First-principles data

* bare Co(0001) surface relative to amorphous HfO2 with 6.7 OH nm⁻², initial uptake of tetrakis(dimethylamido)hafnium after the inhibitor (dimethylamino)trimethylsilane (100 Pa; a full layer wherever it stays), 10 Pa precursor partial pressure: transition-state theory on r²SCAN+rVV10 (no better than guessing on published processes) (remark: this method missed its lab check on sticking probabilities; first steps on ideal surfaces, not a film's selectivity; one patch of a glass that a learned potential made; the limits are for a further step that takes 1 s or no time; this approach missed its lab check on selectivity; uptake on Co(0001) may be too high; uptake on HfO2 is rough) lower bound on log10(r_uptake on Co(0001) / r_uptake on HfO2) at 150 °C -7.2, lower bound on log10(r_uptake on Co(0001) / r_uptake on HfO2) at 250 °C -5.4, upper bound of log_10(r_Co(0001)/r_HfO2), r = uptake rate, at 150 °C 5.8, upper bound of log_10(r_Co(0001)/r_HfO2), r = uptake rate, at 250 °C 5.2